DFT results

Within r2SCAN-D4//ωB97X-D3(BJ), the gas-phase dissociative electron attachment e⁻ + RhH(CO)4 → Rh(CO)4⁻ + H (remark: not checked against measurements) is found to have a thermochemical threshold energy at 0 K of -0.13 eV.
Within PBE0-D3(BJ)//ωB97X-D3(BJ), the gas-phase dissociative electron attachment e⁻ + Co(MeCp) → Co + MeCp⁻ (remark: not checked against measurements) is found to have a thermochemical threshold energy at 0 K of 1.12 eV.
the gas-phase dissociative ionization e⁻ + ZnEt2(py) → ZnEt(py)⁺ + C2H5 + 2 e⁻ (py: pyridine) was studied in ωB97M-V//ωB97X-D3(BJ) (remark: not checked against measurements), where its thermochemical threshold energy at 0 K equals 7.42 eV.
Within B2GP-PLYP-D3(BJ)//ωB97X-D3(BJ), the gas-phase dissociative ionization e⁻ + AlF3(thf) → AlF3⁺ + THF + 2 e⁻ (thf: tetrahydrofuran) (remark: not checked against measurements) is found to have a thermochemical threshold energy at 0 K of 16.09 eV.
Within PBE0-D3(BJ)//ωB97X-D3(BJ), electron-attachment-induced fragmentation of gaseous Hf(SH) into SH⁻ and a neutral hafnium atom (remark: not checked against measurements; an atom's spin-orbit lowering may be too small; the neutral has a lower form) is found to have a thermochemical threshold energy at 0 K of 1.60 eV.
Within r2SCAN-D4//ωB97X-D3(BJ), the gas-phase dissociative electron attachment e⁻ + SiHF2Cl → SiF2Cl + H⁻ (remark: not checked against measurements) is found to have a thermochemical threshold energy at 0 K of 3.24 eV.
the gas-phase dissociative ionization e⁻ + GaMe3(AsH3) → GaMe3⁺ + AsH3 + 2 e⁻ was studied in B2GP-PLYP-D3(BJ)//ωB97X-D3(BJ) (remark: not checked against measurements), where its thermochemical threshold energy at 0 K equals 8.82 eV.
the capture of a free electron by vapor-phase SiH2(NH2) with dissociation to SiH2⁻ + NH2 was studied in r2SCAN-D4//ωB97X-D3(BJ) (remark: not checked against measurements), where its thermochemical threshold energy at 0 K equals 2.26 eV.
Within ωB97M-V//ωB97X-D3(BJ), the gas-phase dissociative electron attachment e⁻ + ZrF2Cl2 → ZrF2Cl + Cl⁻ (remark: not checked against measurements) is found to have a thermochemical threshold energy at 0 K of 1.41 eV.
Within CCSD(T)//ωB97X-D3(BJ), the gas-phase dissociative electron attachment e⁻ + Al(SH) → Al + SH⁻ (remark: not checked against measurements) is found to have a thermochemical threshold energy at 0 K of 1.64 eV.
the RuBr⁻ + Cl dissociation channel of electron attachment to an isolated RuClBr molecule was studied in B2GP-PLYP-D3(BJ)//ωB97X-D3(BJ) (remark: not checked against measurements), where its thermochemical threshold energy at 0 K equals 2.41 eV.
Within B2GP-PLYP-D3(BJ)//ωB97X-D3(BJ), the gas-phase electron-impact dissociative ionization TiI4 + e⁻ → I⁺ + TiI3 + 2e⁻ (remark: not checked against measurements; includes a large, rough spin-orbit shift) is found to have a thermochemical threshold energy at 0 K of 13.34 eV.
Within ωB97M-V//ωB97X-D3(BJ), the gas-phase dissociative ionization e⁻ + Co(tmeda) → Co + tmeda⁺ + 2 e⁻ (tmeda: tetramethylethylenediamine) (remark: not checked against measurements; far from the other functionals; a ground state's spin is unsure) is found to have a thermochemical threshold energy at 0 K of 8.27 eV.
the gas-phase dissociative ionization e⁻ + TiCp(OH)3 → Ti(OH)3⁺ + Cp + 2 e⁻ was studied in B2GP-PLYP-D3(BJ)//ωB97X-D3(BJ) (remark: not checked against measurements), where its thermochemical threshold energy at 0 K equals 10.39 eV.
the gas-phase dissociative ionization e⁻ + AlMeCl2 → AlCl2⁺ + CH3 + 2 e⁻ was studied in PBE0-D3(BJ)//ωB97X-D3(BJ) (remark: not checked against measurements), where its thermochemical threshold energy at 0 K equals 11.37 eV.
SH⁻ formation from gaseous Zr(SH)2 by electron-induced ion-pair dissociation, leaving Zr(SH)⁺ was studied in r2SCAN-D4//ωB97X-D3(BJ) (remark: not checked against measurements; a ground state's spin is unsure), where its thermochemical threshold energy at 0 K equals 8.28 eV.
Within B2GP-PLYP-D3(BJ)//ωB97X-D3(BJ), the gas-phase dissociative ionization e⁻ + NHiPr → iPr + NH⁺ + 2 e⁻ (parent molecule: isopropylaminyl radical) (remark: not checked against measurements; a ground state's spin is unsure) is found to have a thermochemical threshold energy at 0 K of 16.73 eV.
Within r2SCAN-D4//ωB97X-D3(BJ), the gas-phase dissociative electron attachment e⁻ + GaH3(NCMe) → GaH2(NCMe) + H⁻ (NCMe: acetonitrile) (remark: not checked against measurements) is found to have a thermochemical threshold energy at 0 K of 2.67 eV.
dissociative electron attachment to gas-phase PbI2 yielding I⁻ and PbI was studied in ωB97M-V//ωB97X-D3(BJ) (remark: not checked against measurements), where its thermochemical threshold energy at 0 K equals -0.75 eV.
the gas-phase dissociative electron attachment e⁻ + TiF3Cl → TiF3 + Cl⁻ was studied in r2SCAN-D4//ωB97X-D3(BJ) (remark: not checked against measurements), where its thermochemical threshold energy at 0 K equals 0.81 eV.
Within ωB97M-V//ωB97X-D3(BJ), the gas-phase dissociative ionization e⁻ + Ru(C2Me2)(CO)4 → Ru(CO)4⁺ + MeC≡CMe + 2 e⁻ (C2Me2: 2-butyne) (remark: not checked against measurements; far from the other functionals) is found to have a thermochemical threshold energy at 0 K of 8.23 eV.
electron-impact ion-pair formation from gas-phase B(PH3) giving PH3⁺ + B⁻ was studied in CCSD(T)//ωB97X-D3(BJ) (remark: not checked against measurements; a ground state's spin is unsure), where its thermochemical threshold energy at 0 K equals 9.93 eV.
the ionizing electron–MoF5(OH) collision in the gas phase that yields the MoF5 cation, a neutral OH fragment and 2 free electrons was studied in CCSD(T)//ωB97X-D3(BJ) (remark: not checked against measurements; some of this molecule's thresholds have a large triples correction), where its thermochemical threshold energy at 0 K equals 12.97 eV.
the gas-phase ion-pair formation e⁻ + Nb(NtBu)Cl2 → NbCl2⁻ + NtBu⁺ (rearranged) + e⁻ was studied in r2SCAN-D4//ωB97X-D3(BJ) (remark: not checked against measurements; a ground state's spin is unsure), where its thermochemical threshold energy at 0 K equals 10.26 eV.